DFT results

Calculations on the gas-phase reaction Ir(acac)3 + H2 → IrH(acac)2 + Hacac (acac: acetylacetonato) with transition-state theory on PBE0-D3(BJ) (remark: not checked against measurements; oxidative addition wasn't searched) yield a log10 of the pseudo-first-order rate constant in s⁻¹ at 100 Pa of co-reactant and 200 °C of -13.7, a log10 of the pseudo-first-order rate constant in s⁻¹ at 100 Pa of co-reactant and 300 °C of -10.4 and a log10 of the pseudo-first-order rate constant in s⁻¹ at 100 Pa of co-reactant and 400 °C of -8.0.
Calculations on the gas-phase electron-impact dissociative ionization MoH3 + e⁻ → MoH2⁺ (rearranged) + H + 2e⁻ with CCSD(T)//ωB97X-D3(BJ) (remark: not checked against measurements) yield a thermochemical reaction threshold ΔE(0 K) of 9.43 eV.
With r2SCAN-D4//ωB97X-D3(BJ), we obtain for the gas-phase DEA pathway of Ta(OH)3 with Ta(OH)2⁻ as the ionic fragment and OH as the neutral fragment (remark: not checked against measurements) a thermochemical reaction threshold ΔE(0 K) of 4.86 eV.
Calculations on Al substituting for Ni at the Σ5 (310)[001] symmetric tilt grain boundary in CsCl-type NiAl (3.86 solute atoms per nm²) with PBEsol + Landauer transport (remark: the same calculation in r2SCAN missed its lab check on pure metals' clean boundaries; the solute changed the boundary's structure; may not be converged) yield an impurity-induced excess boundary resistance (resistance × area) of 0.244 fΩ m², a resistance-area product of 0.800 fΩ m², a 1 − T̄ (T̄ = mean electron transmission probability) of 44.6 % and an area-normalised Landauer conductance, G/A of 0.5573 ×10¹⁵ S/m².
Calculations on a surface Ru atom (bonded to 9 Ru, and to Cl and Mo of the adsorbate; 0.1 Å above the adsorbate-free surface's top heavy atom; one of 2 alike) beside the adsorbed product of the step MoCl3* → MoCl2* + Cl* (earlier: MoCl5 dissociates at its bond to Cl, then the fragment gives Cl to the face) on bare Ru(0001) (coverage 0.99 per nm²) with RPBE ΔSCF on r2SCAN+rVV10 geometries (remark: its lab check passed, but had no case like this; the product may have lower forms) yield a Ru 3d5/2 binding energy (referenced to the Fermi level, calibrated to one measured line) of 279.70 eV and a Ru 3d5/2 binding energy shift relative to the substrate peak of -0.30 eV.
With r2SCAN+rVV10, we obtain for wurtzite-type Al0.75Sc0.25N with magnesium substituted on 4.17% and silicon on 4.17% of the cation sites (no applied stress, one SQS realization with cell contents Al32Sc12Si2Mg2N48) a longitudinal sound velocity v33^D of 9.31 km/s.
With TASK on r2SCAN+rVV10 geometries, we obtain for the Pt(001)/P4mm-PbTiO3(001)/Pt(001) junction in short circuit (17 cation planes thick, ending in TiO2, fcc Pt strained to fit the film, abrupt single-domain model, with Zr in place of all the outermost cations at its top interface, polarized toward the top interface) (remark: not checked against measurements; a band edge is near the Fermi level in r2SCAN+rVV10, so carriers may spill into the film) a normal component of the electric field within the film (negative if directed against the polarisation) of 2.2 MV/cm.
Calculations on the gas-phase reaction MoOF4 + Si(OCH3)(OSiH3)3 → MoO(CH3O)F3 + SiF(OSiH3)3 (second reactant: a molecular model of a methoxy group; surface modeled: silica) with transition-state theory with Eckart tunneling on PW6B95-D3(BJ)//ωB97X-D3(BJ) (remark: not checked against measurements; overstated, as the saddle lies below the reactants) yield a decadic logarithm of the reaction rate constant in cm³ per molecule per second at 100 °C in the high-pressure limit of -17.0, a decadic logarithm of the reaction rate constant in cm³ per molecule per second at 200 °C in the high-pressure limit of -17.0, a decadic logarithm of the reaction rate constant in cm³ per molecule per second at 300 °C in the high-pressure limit of -16.9 and a decadic logarithm of the reaction rate constant in cm³ per molecule per second at 400 °C in the high-pressure limit of -16.9.